Crystal, System, Functional, Remark, Result
bare (111)-oriented aluminum surface, "O atom (bonded to 3 Al of the surface; one of 2 alike) of reacted O2 (split into 2 × O (on Al)), adsorbed at an areal density of 0.91/nm²", r²SCAN+rVV10, other products may be lower, length of the shortest bond from oxygen to surface aluminum 1.82 Å; maximum bond length r_max(O–Al_surf) 1.84 Å; vertical offset Δz from the highest non-H atom of the pre-adsorption surface 0.8 Å
a-Al2O3 (7.2 OH/nm²), "surface O atom (bonded to 3 Al; accepting an H bond from O; 2.9 Å below the adsorbate-free surface's top heavy atom) beside intact adsorbed TiI4, adsorbed at an areal density of 0.90/nm²", r²SCAN+rVV10, "one small patch, and a learned potential made the glass; the surface is metastable, as it has a lower form; partly dissociated, with a bond stretched by over 18%; a bond of the surface opens", shortest O-Al bond distance 1.80 Å; length of the longest oxygen–aluminum bond 1.92 Å; hydrogen-bond distance to the H of the donor O–H group 1.65 Å